Simulation summary

Task: estimate the HSE06 result for intermetallic SrCaHg (space group No. 62).
Answer: enthalpy of formation -0.41 eV per atom

Task: estimate the r2SCAN result for AcCdSb (actinium cadmium antimonide) (space group No. 194).
Answer: enthalpy of formation -0.69 eV per atom

Q: What does PBEsol give for RbPtTl4Se2 (rubidium platinum thallium selenide) (space group No. 123)?
A: The enthalpy of formation is -0.34 eV per atom.

Q: What does r2SCAN give for Y2SeS2 (space group No. 71)?
A: The enthalpy of formation is -2.34 eV per atom.

Task: estimate the r2SCAN+rVV10 result for K2GeO3 (space group No. 36).
Answer: enthalpy of formation -1.95 eV per atom

Task: estimate the PBEsol result for LiZnAl2 (space group P4/mmm).
Answer: enthalpy of formation -0.10 eV per atom

Q: What does r2SCAN+rVV10 give for Na(H2S)(SeH) (space group C2/m)?
A: The enthalpy of formation is -0.39 eV per atom.

Q: What does PBEsol give for Ti2ZnAl (space group P4/mmm)?
A: The enthalpy of formation is -0.31 eV per atom.

Task: estimate the r2SCAN result for Rb2Na2Au2Te5 (space group Imm2).
Answer: enthalpy of formation -0.73 eV per atom

Task: estimate the r2SCAN result for Hf10In3Sb3 (hafnium indium antimonide) (space group No. 189).
Answer: enthalpy of formation -0.40 eV per atom

Task: estimate the r2SCAN result for Mo3SiP2 (space group No. 187).
Answer: enthalpy of formation -0.57 eV per atom

Task: estimate the r2SCAN result for NbWCN (space group Pmm2).
Answer: enthalpy of formation -0.70 eV per atom

Task: estimate the r2SCAN result for CuScOS (space group No. 129).
Answer: enthalpy of formation -2.09 eV per atom

Q: What does r2SCAN give for BeBP2 (space group No. 115)?
A: The enthalpy of formation is -0.26 eV per atom.

Q: What does r2SCAN give for CuS (space group F-43m)?
A: The enthalpy of formation is -0.28 eV per atom.
Experimentally, CuS (covellite, P63/mmc) has a formation enthalpy of -53.1 kJ/mol (298.15 K).

Task: estimate the r2SCAN result for Ta2MoS6 (tantalum molybdenum sulfide) (space group No. 8).
Answer: enthalpy of formation -1.13 eV per atom